## rutile TiO2, (111) film at -3% biaxial strain, space group Cm, the ideal rutile cell's axes a ≤ b
DFT-PBEsol results
remark: not checked against measurements; functionals disagree on how polar it is; undoped rutile TiO2 comes out much too soft
average a-axis polar displacement of titanium atoms: 0.041 Å
average polar shift of Ti in the b direction: 0.041 Å
mean polar displacement Δ_Ti along c: 0.035 Å

## CH3Cl* on Si-terminated t-WSi2(112)
rev-vdW-DF2 results
remark: this method missed its lab check
binding energy to the surface (negative if bound): -0.36 eV
reaction energy to form it from the gases CH4, HCl and H2: 0.48 eV

## NH adsorbed on Ir(111) precovered with 7.8 NH per nm², 1.03 nm² cell
rev-vdW-DF2 results
minimum bond length from adsorbed-species nitrogen to surface iridium: 2.00 Å
N–H bond length in the adsorbate: 1.03 Å

## clean Cu(111) surface, reaction HfI4 → HfI3* + I* at a full inhibitor layer of ethanol (bound by EtOH → C2H5O* + ½ H2; 4.7 per nm²), 1.48 nm² cell, gas at 10 Pa
transition-state theory on optB88-vdW//r²SCAN+rVV10 results
remark: not checked against measurements; from a constrained structure, not a true saddle; includes a rearrangement of the surface; the inhibitors move aside, over an unknown barrier; with estimated vibrations
lg of the reactive collision probability at the surface at 250 °C: 0.0

## zinc-blende BAs, migration of the chlorine interstitial, path: the lowest for long-range travel, charge +1
hybrid DFT (HSE06) results
remark: not checked against measurements
Em: 1.70 eV
migration volume (positive if pressure raises the barrier): 2.0 Å^3
dE_m/dε for in-plane biaxial strain, (001) plane (ε > 0 in tension, min. over orientations): -107 meV/%
dE_m/dε for in-plane biaxial strain, (001) plane (ε > 0 in tension, max. over orientations): 131 meV/%
minimum strain derivative of the migration barrier over orientations, uniaxial stress along [110] (tensile strain positive): -98 meV/%
largest (most positive) strain coefficient of the migration energy among orientations, under uniaxial tension along [110]: 84 meV/%

## hcp Ru(0001) / Al3-terminated C15 Al2La(111) junction, listed from the bottom up, matched at 13:3 surface cells, strained by up to 1.1%, each crystal's close-packed rows turned from the last one's by 16°
RPBE results
remark: the same calculation in r2SCAN missed its lab check; an idealized interface
work of adhesion between lower ruthenium and upper Al2La: 3.12 J m-2

## MoHF4 + H⁻ channel of DEA to gaseous MoH2F4
r²SCAN-D4//ωB97X-D3(BJ) results
remark: not checked against measurements
minimum energy thermochemically required for the reaction at 0 K: 1.03 eV

## gaseous Ru(iPrCp), name: (isopropylcyclopentadienyl)ruthenium
PBE0-D3(BJ)//ωB97X-D3(BJ) results
remark: not checked against measurements
IE_ad: 5.47 eV
vertical electron affinity: 0.47 eV

## clean Si(001)-2×1, reaction GeH3SiH3(g) → GeH3* + SiH3* (dissociative adsorption; the two halves go to opposite ends of two neighbouring dimers) at whichever two nearby dimer atoms give the lowest path (bare Si and bare Si), 2.36 nm² cell
HSE06-D3(BJ)//r²SCAN+rVV10 results
remark: not checked against measurements; other bonds change too
E_rxn (product vs. separated reactants): -3.52 eV

## bare Cu(111) versus methylated amorphous SiO2 (a model of SiOCH), with 2.8 Si-CH3 and 1.4 OH per nm², initial uptake of dicarbonyl(cyclopentadienyl)(ethyl)ruthenium after the inhibitor bis(dimethylamino)dimethylsilane (100 Pa; a full layer wherever it stays), precursor at 10 Pa
transition-state theory on rev-vdW-DF2//r²SCAN+rVV10 (no better than guessing on published processes) results
remark: this method missed its lab check on sticking probabilities; first steps on ideal surfaces, not a film's selectivity; one patch of a glass that a learned potential made; the limits are for a further step that takes 1 s or no time; the slab may have a lower form; this approach missed its lab check on selectivity; uptake on Cu(111) may be too low
lower bound on the base-10 logarithm of the uptake rate on Cu(111) relative to SiOCH at 150 °C: 10.3
lower bound on the base-10 logarithm of the uptake rate on Cu(111) relative to SiOCH at 250 °C: 7.6
lower bound on the base-10 logarithm of the uptake rate on Cu(111) relative to SiOCH at 350 °C: 5.6
upper bound of log_10(r_Cu(111)/r_SiOCH), r = uptake rate, at 150 °C: 16.6
upper bound of log_10(r_Cu(111)/r_SiOCH), r = uptake rate, at 250 °C: 12.8
upper bound of log_10(r_Cu(111)/r_SiOCH), r = uptake rate, at 350 °C: 10.6

## pseudomorphic Nb on clean TiN(100)
rev-vdW-DF2 results
remark: the same calculation in r2SCAN+rVV10 missed its lab check on wetting; the program warned about an electronic state
average energy per atom to desorb the whole first monolayer as free atoms: 6.65 eV

## sapphire (Al2O3), interstitial zinc (Zn(i)), charge +2, no free-carrier scattering, 1e20 defects/cm³
HSE06 (partly with r²SCAN force constants) + T-matrix and Boltzmann transport results
remark: the same calculation in r2SCAN missed its lab check on dopants that give free carriers; the defect's scattering is probably a little low
in-plane (⊥ c) lattice thermal conductivity at 300 K: 27.3 W/mK
κL ∥ c at 300 K: 28.9 W/mK

## W-substituted β-Ga2O3 (C2/m, W on Ga sites, W/(W+Ga) = 8.33 at.%, 3.2×10²¹ cm⁻³), periodic array of neutral dopants, site beside 6 O, at the undoped r2SCAN lattice, site symmetry m, no spin-orbit coupling
DFT (r2SCAN) results
remark: not checked against measurements; dopant states pin the Fermi level, so the carrier count is an estimate
tungsten character of the conduction band edge: 13 %
minority-spin CBM minus majority-spin CBM: 0.020 eV

## gas-phase dissociation Zr(NMe2)(OH)⁺ → Zr(NMe2)⁺ (rearranged) + OH
ωB97M-V//ωB97X-D3(BJ) results
remark: not checked against measurements
energy change on dissociation at 0 K: 5.52 eV

## a-InGaZnO4 (cooling rate 3 K/ps), O atom (bonded to 1 In, 2 Ga and 1 Zn; 3.19 Å from the defect) at an O vacancy holding one H (charge +1; as H on metal; the missing O was bonded to 2 Ga and 2 Zn; nearest metals Zn at 1.6 Å, Zn at 2.2 Å, Ga at 2.3 Å, Ga at 2.6 Å and Ga at 3.5 Å)
DFT (r2SCAN) results
remark: such values missed their lab check; a learned potential made the glass
nuclear quadrupole coupling constant C_Q of ¹⁷O: -1.78 MHz
EFG tensor asymmetry: 0.69

## Hf0.5Zr0.5O2, polar orthorhombic phase (Pca21), clamped to the polar phase's (111) plane at 0% biaxial strain, in its own lowest orientation, one quasi-random Hf16Zr16O64 cell
r²SCAN+rVV10 results
mean Bader net atomic charge on hafnium: 2.73 e
mean Bader net atomic charge on zirconium: 2.69 e
mean Bader net atomic charge on oxygen: -1.36 e